| crystal | space group | theory | average nearest-neighbor distance around Ge (CN = 13) [Å] |
|---|---|---|---|
| triclinic MoCo₃SiGe₃ | P1 | DFT-r2SCAN | 2.703 |